r2SCAN run on O vacancy with added H near the HfO2/Si(001) interface, a-HfO2 region, 6.5 Å from interface 1 (top face of Si(001) facing HfO2) (remark: one site in one model; a metastable level in HSE06; the passivant doesn't stay bonded at the defect; an unsure charge correction; its depth differs with its charge; the same calculation in HSE06 missed its lab check) finished: defect level (+3/+2) above EV of silicon = 0.51 eV